First-principles data

DFT-r2SCAN gives the H_i-H_i associate in cuprite Cu2O (charge 0, C1 symmetry, atom: the defect's H nearest to Cu, with 2 Cu as neighbours) (remark: the structure may be metastable in r2SCAN; the defect has a further local mode, which wasn't calculated) a Cu-H-Cu angle of 102 deg.